DFT results

Crystal & Space group & Case & Functional & Result & experiment \\
\hline
γ-Ca$_{2}$SiO$_{4}$ & Pnma, #62 & - & DFT (r2SCAN) & ρ$_{calc}$ 2.98 g/cm³; formation energy ΔE$_{cp}$ relative to the most competing phases -24 meV/atom; atomisation energy per atom 6.21 eV atom⁻¹ & density = 2.97 g/cm³ (γ (olivine structure), 293 K) \\
α-Ga$_{2}$O$_{3}$ & R-3c, #167 & gap: G0W0, wavelength: 193, thickness: 500 & r2SCAN with independent particles and G0W0's gap & polarization anisotropy of the absorption onset 0.05 eV; linear absorption coefficient at a wavelength of 193 nm 12.61 per μm; photovoltaic efficiency limit for an absorber thickness of 500 nm 0.0 %; high-frequency dielectric constant ε$_{∞}$ in the independent-particle approximation 3.55; reciprocal dispersive power 57.8 & electronic permittivity = 3.69 (α, corundum) \\
hexagonal SnInBa & P6$_{3}$/mmc, #194 & - & DFT (r2SCAN) & rigidity modulus 22 GPa; elastic modulus (E) 54 GPa & - \\
hexagonal Sn$_{3}$Y$_{10}$Te$_{3}$ & P-62m, #189 & - & DFT (r2SCAN) & ρ$_{calc}$ 6.05 g/cm³; formation energy ΔE$_{cp}$ relative to the most competing phases 36 meV/atom; atomisation energy per atom 4.60 eV atom⁻¹; DOS at the Fermi level 0.54 per eV per atom & - \\
Y8ZrN6 & R-3 & - & DFT (r2SCAN) & bulk elastic modulus 108 GPa & - \\
cubic ScAs & Fm-3m, #225 & temperature: 300 & Boltzmann equation in PET-MAD, on a structure that the potential relaxed and DFT didn't & average κ$_{L}$ at 300 K (MLIP, BTE) 24.67 W m⁻¹ K⁻¹; lattice thermal conductivity (LTC) along the highest-LTC direction, MLFF-based BTE, 300 K 24.67 W m⁻¹ K⁻¹; smallest principal value of the MLIP-based BTE lattice thermal conductivity tensor at 300 K 24.67 W m⁻¹ K⁻¹; max-to-min anisotropy ratio of the phonon thermal conductivity at 300 K from BTE calculations with a machine-learned force field 1.00; isotopically pure mean κ$_{L}$ at 300 K (MLIP, BTE) 24.67 W m⁻¹ K⁻¹; average phonon linewidth-to-frequency ratio at 300 K from the Boltzmann transport equation with a machine-learned interatomic potential 0.70 % & - \\
hexagonal Zr$_{5}$Si$_{3}$N(11-22) surface & P6$_{3}$/mcm, #193 & - & DFT (r2SCAN) & work function Φ 3.52 eV & - \\
orthorhombic GaCdON & Pca2$_{1}$, #29 & - & a fit to the RPA's screening (on r2SCAN's bands) & inverse screening length 1.35 Å⁻¹ & - \\